Computed values

Formula; Symmetry; Case; Theory; Remark; Result
Nb3Ir; Pm-3n; Cu substituting for Nb, 1 in 24; GGA-PBEsol; doubtful; substitutional energy 1.21 eV
Ba2Ag4Ga3Al; C222; neutral Al-on-Ag antisite (site 1 of 3), 30-atom cell; GGA-PBEsol; -; density of states N(E) averaged over approximately E_F ± 0.4 eV 0.561 states/eV per atom